Simulation summary

When tetragonal Nb-Pd-Al compound NbPd2Al in P4/mmm, No. 123 is calculated with PBEsol, the average DOS within approximately ±0.4 eV of the Fermi level is 0.607 states/eV per atom.
We ran HSE06 on cubic strontium calcium ruthenium hydride SrCaRuH6 in F-43m, No. 216 and found that its calculated energy band gap is 3.80 eV.
We ran r²SCAN on a Zn dopant on an Al site (ZnAl) in hexagonal Nb-Au-Al compound NbAuAl in P-6m2, No. 187 (1 in 12) and found that its a is 4.383 angstrom, its c-axis lattice parameter is 3.035 angstrom, its average nearest-neighbor distance at the 3-coordinate dopant site is 2.540 angstrom and its relative change in volume per atom is -0.175 %.
We ran HSE06 on the hexagonal V4GeSiN2 (11-20) surface in P-6m2, No. 187 (5.9 Å film) and found that its work function φ is 4.24 eV.
We ran r²SCAN on the tetragonal In4GaNAs4 (100) surface in I-4, No. 82 (18.2 Å film) and found that its calculated energy band gap is 0.76 eV.
We ran r2SCAN+D3(BJ)-ATM on the (010) surface of Ta2NbAsP2 in Amm2 (14.9 Å film) and found that its surface energy γ is 2.96 J/m².
We ran HSEsol on a film with its surfaces parallel to the (001) planes of zirconium arsenide Zr3As2 (about 10 Å thick, with Ta for the outermost Zr) and found that its work function φ is 4.20 eV.
When monoclinic Pb3SSeTe in C2/m, No. 12 is calculated with SevenNet-0 (machine-learned potential), the enthalpy of formation is -0.51 eV/atom.
We ran SevenNet-0 (machine-learned potential) on SrPtCuAl5 in Imm2 and found that its lowest optical-branch frequency at the BZ center (negative for an imaginary mode) is 57.18 cm⁻¹.
We ran r²SCAN on the rhombohedral Ba-Mg-Au-Zn compound BaMgAuZn (11-20) surface in R3m, No. 160 (9.4 Å film) and found that its average DOS within approximately ±0.2 eV of the Fermi level is 0.656 states/eV per atom.
We ran LDA on tetragonal BiTeS2O in P4/nmm, No. 129 and found that its calculated energy band gap is 0.00 eV.
When a N dopant on an O site (NO) (site 3 of 3) in orthorhombic lithium magnesium indium oxide LiMgInO3 in Imm2, No. 44 (1 in 15) is calculated with WC, the net spin magnetization integrated over the cell is 1 μB and the highest spin magnetic moment among all atomic sites is 0.679 μB.
When a neutral H interstitial (H_i) in hexagonal La-Pd-Ga compound LaPdGa in P-6m2, No. 187 (36-atom cell) is calculated with HSE06, the average DOS within approximately ±0.4 eV of the Fermi level is 0.598 states/eV per atom.
We ran r²SCAN on the cubic V-W compound V3W (110) surface in Fm-3m, No. 225 (6.4 Å film) and found that its work function φ is 4.91 eV.
When Ga substituting for Zn (next to 10 Zn) in MgNiZn11 in P-1 (1 in 22) is calculated with HSE06, the average DOS within approximately ±0.4 eV of the Fermi level is 0.256 states/eV per atom.
When the monoclinic calcium scandium bismuth oxide Ca2ScBiO6 (010) surface in P2_1/c, No. 14 (5.8 Å film) is calculated with HSE06, the average nearest-neighbor distance is 2.047 angstrom, the slab thickness between the outermost nuclei is 5.215 angstrom and the minimum atomic pair distance r_min is 1.903 angstrom.
When monoclinic ordered WS1.5Te0.5 in C2/m, No. 12 is calculated with GLLB-SC, the hole effective mass (harmonic mean over directions) is 0.861 m₀.
We ran HSE06 on the tetragonal Ti-W-Rh compound Ti2WRh (110) surface in P4/mmm, No. 123 (4.4 Å film) and found that its average DOS within approximately ±0.2 eV of the Fermi level is 0.774 states/eV per atom.
When cubic titanium aluminum carbide Ti6Al2C in Fm-3m, No. 225 is calculated with r²SCAN, the average volume per atom is 15.5 A^3/atom.
We ran PET-MAD-S 1.6 (machine-learned potential) on a neutral Ge vacancy (site 4 of 5) in Sn2Ge5C in Pm (32-atom cell, from the pure elements) (remark: doubtful: a label or description may not fit the structure that was computed) and found that its E_f is 0.54 eV.
We ran mBJ on a Sc dopant on a Mg site (ScMg) in pyrite-type magnesium peroxide (1 in 16) and found that its net spin magnetization integrated over the cell is 1 μB and its highest spin magnetic moment among all atomic sites is 0.298 μB.
We ran r²SCAN on Rb2KNaCu2As2 in Pm and found that its transverse acoustic velocity v_T in polycrystalline form is 1.473 km/s and its Debye temperature from elastic constants is 161.2 K.
We ran MACE-MPA-0 (machine-learned potential) on a neutral Co-on-Ru antisite defect (CoRu) (site 3 of 4) in tetragonal Ru-Co-Cu-Al compound Ru6CoCuAl8 in P4/mmm, No. 123 (32-atom cell, from the pure elements) and found that its E_f is 0.24 eV.
When a film with its surfaces parallel to the (100) planes of ytterbium ruthenium silicide YbRu2Si2 (about 8 Å thick, with Au for the outermost Ru) is calculated with HSEsol, the calculated energy band gap is 0.00 eV.
We ran r²SCAN on a neutral Hf vacancy (site 2 of 3) in a sheet of Hf3TiS5Se3 (36-atom cell) (remark: doubtful) and found that its EA is 5.12 eV.
We ran PBEsol+DMFT on a neutral S vacancy (next to 1 Cu, 1 Ga and 2 Mn) in CuMnGaS3 in P1 (36-atom cell) and found that its maximum PM-phase persistent d-shell moment is 4.758 μB and its maximum short-time (τ = 0) d-shell moment is 4.785 μB.
When the orthorhombic Pd-Cu compound PdCu5 (100) surface in Cmmm, No. 65 (5.5 Å film) is calculated with optB88-vdW, the average DOS within approximately ±0.2 eV of the Fermi level is 0.313 states/eV per atom.
When a Sb dopant on a Te site (SbTe) in a sheet of HfZrS2Te2 (8.33% Sb) is calculated with r²SCAN, the distance between the outermost atomic planes is 3.844 angstrom, the average nearest-neighbor distance at the 3-coordinate dopant site is 2.885 angstrom and the change in the in-plane area per atom is -0.535 %.
We ran HSE06 on the orthorhombic yttrium nickel silicide Y3Ni2Si2 (100) surface in Immm, No. 71 (10.0 Å film) and found that its work function φ is 3.62 eV.
When the orthorhombic Mg-Mn-Zn compound MgMnZn6 (010) surface in Amm2, No. 38 (8.3 Å film) is calculated with r²SCAN, the magnetization M is 0.43 Bohr magnetons per atom.
We ran PBEsol on a neutral Te-on-Hf antisite in HfZrCTe in P-3m1 (32-atom cell, from the pure elements) and found that its E_f is 5.71 eV.
We ran PBEsol on a Pd dopant on a Si site (PdSi) in Heusler-type trimanganese silicide (1 in 8) (remark: doubtful: the cells may differ in a second way, such as a distortion that only some of them made, so their differences needn't come from the stated change) and found that its substitution energy E_sub is 3.00 eV.